Simulation summary

InGaZnO4 in a low-density amorphous state at 5.53 g/cm³, O atom (bonded to 1 In, 1 Ga and 2 Zn at 1.87 to 2.30 Å), quenched sample no. 4, free of defects / r2SCAN with semicore states (remark: such values missed their lab check; a learned potential made the glass) / quadrupole coupling C_Q of ¹⁷O: -1.92 MHz
amorphous In-Ga-Zn-O (In:Ga:Zn = 4:2:3), O atom (bonded to 2 In and 2 Zn at 1.94 to 2.21 Å), quenched sample no. 5, free of defects / DFT-r2SCAN (remark: such values missed their lab check; a learned potential made the glass) / quadrupole coupling C_Q of ¹⁷O: -2.59 MHz / field-gradient asymmetry η: 0.59
amorphous indium gallium oxide with an atomic In:Ga ratio of 1:2, O atom (bonded to 2 In and 1 Ga; 2.55 Å from the defect) at interstitial H (charge -1; as H on metal; nearest metals Ga at 1.5 Å, Ga at 2.1 Å, In at 2.8 Å, Ga at 2.8 Å and In at 2.9 Å) / DFT-r2SCAN (remark: such values missed their lab check; a learned potential made the glass; usually not the lowest form at this charge) / quadrupole coupling C_Q of ¹⁷O: 5.44 MHz / field-gradient asymmetry η: 0.50
amorphous gallium zinc oxide with an atomic Ga:Zn ratio of 5:1, O atom (bonded to 2 Ga and 1 Zn; 3.81 Å from the defect) at interstitial H (charge -1; as a hydroxyl; nearest metals Ga at 2.6 Å, Zn at 2.7 Å, Ga at 3.1 Å, Ga at 3.2 Å and Ga at 3.3 Å) / HSE06 on r2SCAN geometries (remark: such values missed their lab check; a learned potential made the glass; metals trap two of the electrons, and in HSE06 such forms are almost never as stable as charge +1; includes a lasting rearrangement of the glass) / quadrupole coupling C_Q of ¹⁷O: 5.61 MHz
amorphous In-Ga-Zn-O (In:Ga:Zn = 2:2:1), O atom (of a hydroxyl; neighbours Ga at 2.01 Å (which has 5 O), In at 2.21 Å (7 O), In at 2.46 Å (6 O); H at 0.971 Å; 0.97 Å from the defect) at interstitial H (charge -1; as a hydroxyl; nearest metals Ga at 2.7 Å, Zn at 2.7 Å, In at 2.9 Å, In at 2.9 Å and In at 3.1 Å) / LAK on r2SCAN geometries (remark: such values missed their lab check; a learned potential made the glass; metals trap two of the electrons, and in HSE06 such forms are almost never as stable as charge +1) / quadrupole coupling C_Q of ¹⁷O: -7.08 MHz / field-gradient asymmetry η: 0.50
amorphous In-Ga-Zn-O (In:Ga:Zn = 3:1:2), O atom (bonded to 3 In and 1 Zn at 1.93 to 2.15 Å), quenched sample no. 7, free of defects / DFT-r2SCAN (remark: such values missed their lab check; a learned potential made the glass; the sign means little, as η is near 1) / quadrupole coupling C_Q of ¹⁷O: 0.38 MHz / field-gradient asymmetry η: 0.90
amorphous indium gallium oxide with an atomic In:Ga ratio of 1:1, O atom (bonded to 2 In and 1 Ga; 3.95 Å from the defect) at an O vacancy holding one H (charge -1; as H on metal; the missing O was bonded to 1 In and 2 Ga; nearest metals Ga at 1.9 Å, Ga at 2.0 Å, In at 2.2 Å, In at 3.1 Å and Ga at 3.2 Å) / HSE06 on r2SCAN geometries (remark: such values missed their lab check; a learned potential made the glass; it may ionize in a larger cell; metals trap two of the electrons, and in HSE06 such forms are almost never as stable as charge +1) / quadrupole coupling C_Q of ¹⁷O: 5.24 MHz
amorphous Ga-Zn oxide (Ga:Zn = 1:2), O atom (bonded to 2 Ga and 2 Zn; 3.18 Å from the defect) at an O vacancy holding two H (charge +2; as one H on metal and a hydroxyl; the missing O was bonded to 2 Ga and 1 Zn; nearest metals Ga at 1.8 Å, Ga at 1.9 Å, Zn at 2.3 Å, Zn at 2.7 Å and Zn at 3.6 Å) / LAK on r2SCAN geometries (remark: such values missed their lab check; a learned potential made the glass) / quadrupole coupling C_Q of ¹⁷O: -1.25 MHz
amorphous In-Ga-Zn-O (In:Ga:Zn = 1:3:6), O atom (bonded to 1 In, 1 Ga and 2 Zn at 1.85 to 2.20 Å), quenched sample no. 2, free of defects / HSE06 on r2SCAN geometries (remark: such values missed their lab check; a learned potential made the glass) / quadrupole coupling C_Q of ¹⁷O: -3.32 MHz
amorphous indium gallium oxide with an atomic In:Ga ratio of 1:5, O atom (bonded to 1 In and 2 Ga; to 3 Ga without the defect; 4.00 Å from the defect) at interstitial H (charge -1; as a hydroxyl; nearest metals Ga at 2.5 Å, Ga at 2.5 Å, Ga at 2.7 Å, Ga at 3.0 Å and Ga at 3.1 Å) / LAK on r2SCAN geometries (remark: such values missed their lab check; a learned potential made the glass; metals trap two of the electrons, and in HSE06 such forms are almost never as stable as charge +1; includes a lasting rearrangement of the glass) / quadrupole coupling C_Q of ¹⁷O: -4.01 MHz
amorphous In-Ga-Zn-O (In:Ga:Zn = 1:2:1), O atom (bonded to 2 Ga and 1 Zn; 2.73 Å from the defect) at an O vacancy holding two H (charge 0; as two H on metals; the missing O was bonded to 1 In, 2 Ga and 1 Zn; nearest metals Zn at 1.9 Å, Ga at 2.0 Å, In at 2.2 Å, Ga at 3.0 Å and Ga at 3.2 Å) / LAK on r2SCAN geometries (remark: such values missed their lab check; a learned potential made the glass; includes a lasting rearrangement of the glass) / quadrupole coupling C_Q of ¹⁷O: 4.72 MHz
amorphous In-Zn oxide (In:Zn = 1:3), O atom (bonded to 2 In and 2 Zn; 2.11 Å from the defect) at an O vacancy holding two H (charge +2; as one H on metal and a hydroxyl; the missing O was bonded to 1 In and 3 Zn; nearest metals Zn at 2.0 Å, Zn at 2.3 Å, Zn at 2.4 Å, In at 2.4 Å and Zn at 3.2 Å) / HSE06 on r2SCAN geometries (remark: such values missed their lab check; a learned potential made the glass) / quadrupole coupling C_Q of ¹⁷O: -1.24 MHz
amorphous gallium zinc oxide with an atomic Ga:Zn ratio of 1:5, O atom (bonded to 1 Ga and 3 Zn at 1.88 to 2.17 Å), quenched sample no. 1, free of defects / HSE06 on r2SCAN geometries (remark: such values missed their lab check; a learned potential made the glass; the sign means little, as η is near 1) / quadrupole coupling C_Q of ¹⁷O: -2.52 MHz
amorphous In-Ga-Zn oxide (In:Ga:Zn = 1:1:2), O atom (bonded to 1 In, 1 Ga and 1 Zn; 3.04 Å from the defect) at an O vacancy holding one H (charge -1; as H on metal; the missing O was bonded to 1 In and 2 Zn; nearest metals Zn at 1.9 Å, Zn at 2.3 Å, Zn at 2.9 Å, In at 2.9 Å and Zn at 3.3 Å) / DFT-r2SCAN (remark: such values missed their lab check; a learned potential made the glass; it may ionize in a larger cell; metals trap two of the electrons, and in HSE06 such forms are almost never as stable as charge +1; includes a lasting rearrangement of the glass) / quadrupole coupling C_Q of ¹⁷O: -2.82 MHz / field-gradient asymmetry η: 0.89
amorphous In-Ga-Zn oxide (In:Ga:Zn = 5:1:3), O atom (bonded to 2 In and 2 Zn; 3.28 Å from the defect) at an O vacancy (charge 0; the missing O was bonded to 3 In and 1 Zn; nearest metals In at 1.7 Å, In at 1.8 Å, In at 2.7 Å, Zn at 2.7 Å and In at 3.6 Å) / DFT-r2SCAN (remark: such values missed their lab check; a learned potential made the glass) / quadrupole coupling C_Q of ¹⁷O: 2.06 MHz / field-gradient asymmetry η: 0.65
amorphous In2O3 (a-In2O3), O atom (bonded to 3 In; 2.52 Å from the defect) at interstitial H (charge -1; as a hydroxyl; nearest metals In at 2.2 Å, In at 2.4 Å, In at 2.5 Å, In at 3.0 Å and In at 3.4 Å) / LAK on r2SCAN geometries (remark: such values missed their lab check; a learned potential made the glass; it may ionize in a larger cell; metals trap two of the electrons, and in HSE06 such forms are almost never as stable as charge +1) / quadrupole coupling C_Q of ¹⁷O: 3.88 MHz
amorphous Ga2O3 (a-Ga2O3), O atom (bonded to 3 Ga; 3.50 Å from the defect) at interstitial H (charge -1; as a hydroxyl; nearest metals Ga at 2.0 Å, Ga at 2.5 Å, Ga at 2.5 Å, Ga at 3.1 Å and Ga at 3.7 Å) / DFT-r2SCAN (remark: such values missed their lab check; a learned potential made the glass; metals trap two of the electrons, and in HSE06 such forms are almost never as stable as charge +1) / quadrupole coupling C_Q of ¹⁷O: 5.22 MHz / field-gradient asymmetry η: 0.33
amorphous In-Ga-Zn-O (In:Ga:Zn = 10:1:1), O atom (bonded to 3 In and 1 Ga; 3.52 Å from the defect) at an O vacancy (charge +2; the missing O was bonded to 3 In and 1 Zn; nearest metals Zn at 2.1 Å, In at 2.2 Å, In at 2.3 Å, In at 2.3 Å and Ga at 3.4 Å) / HSE06 on r2SCAN geometries (remark: such values missed their lab check; a learned potential made the glass) / quadrupole coupling C_Q of ¹⁷O: -2.68 MHz
amorphous In-Ga-Zn-O (In:Ga:Zn = 1:3:2), O atom (bonded to 2 Ga and 1 Zn; 3.84 Å from the defect) at an O vacancy holding two H (charge +2; as one H on metal and a hydroxyl; the missing O was bonded to 1 In, 1 Ga and 2 Zn; nearest metals Ga at 1.7 Å, Zn at 2.1 Å, Zn at 2.3 Å, In at 2.8 Å and Ga at 3.5 Å) / HSE06 on r2SCAN geometries (remark: such values missed their lab check; a learned potential made the glass) / quadrupole coupling C_Q of ¹⁷O: 5.63 MHz
amorphous gallium zinc oxide with an atomic Ga:Zn ratio of 2:1, O atom (bonded to 2 Ga and 1 Zn at 1.84 to 1.96 Å), quenched sample no. 1, free of defects / r2SCAN with semicore states (remark: such values missed their lab check; a learned potential made the glass) / quadrupole coupling C_Q of ¹⁷O: 6.07 MHz
amorphous In-Ga-Zn-O (In:Ga:Zn = 2:1:1), O atom (neighbours In at 2.09 Å (which has 5 O), In at 2.13 Å (4 O), In at 2.29 Å (6 O), In at 2.30 Å (6 O); 2.55 Å from the defect) at an O vacancy (charge +2; the missing O was bonded to 3 In; nearest metals In at 2.2 Å, In at 2.5 Å, Ga at 2.7 Å, Zn at 2.7 Å and Zn at 2.8 Å) / DFT-r2SCAN (remark: such values missed their lab check; a learned potential made the glass; includes a lasting rearrangement of the glass) / quadrupole coupling C_Q of ¹⁷O: -2.34 MHz / field-gradient asymmetry η: 0.52
amorphous indium zinc oxide with an atomic In:Zn ratio of 2:1, O atom (bonded to 3 In; 3.88 Å from the defect) at interstitial H (charge -1; as H on metal; nearest metals Zn at 1.6 Å, In at 2.1 Å, In at 3.1 Å, In at 3.6 Å and Zn at 3.6 Å) / DFT-r2SCAN (remark: such values missed their lab check; a learned potential made the glass; usually not the lowest form at this charge; the sign means little, as η is near 1) / quadrupole coupling C_Q of ¹⁷O: -4.52 MHz / field-gradient asymmetry η: 0.97
amorphous In-Ga oxide (In:Ga = 3:1), O atom (bonded to 2 In and 2 Ga; to 1 In and 2 Ga without the defect; 2.63 Å from the defect) at interstitial H (charge -1; as H on metal; nearest metals Ga at 1.5 Å, Ga at 3.0 Å, In at 3.0 Å, Ga at 3.1 Å and Ga at 3.2 Å) / DFT-r2SCAN (remark: such values missed their lab check; a learned potential made the glass; usually not the lowest form at this charge) / quadrupole coupling C_Q of ¹⁷O: -3.46 MHz / field-gradient asymmetry η: 0.44
amorphous gallium zinc oxide with an atomic Ga:Zn ratio of 1:1, O atom (bonded to 2 Ga and 1 Zn; 3.07 Å from the defect) at interstitial H (charge -1; as H on metal; nearest metals Zn at 1.6 Å, Ga at 2.2 Å, Ga at 2.4 Å, Ga at 2.9 Å and Ga at 3.0 Å) / LAK on r2SCAN geometries (remark: such values missed their lab check; a learned potential made the glass; usually not the lowest form at this charge) / quadrupole coupling C_Q of ¹⁷O: 5.12 MHz